Simulation summary

r2SCAN meta-GGA gives rock-salt thallium(I) iodide (remark: doubtful: it includes the strain energy of another functional's geometry) a formation energy of -0.87 eV per atom. Measurements on TlI (Cmcm) find a formation enthalpy of -29.6 kcal/mol (single crystal, 298 K).

DFT (PBEsol) gives HfNbAlC in P-3m1 a density of states within about 0.4 eV of the Fermi level of 0.343 states/eV per atom.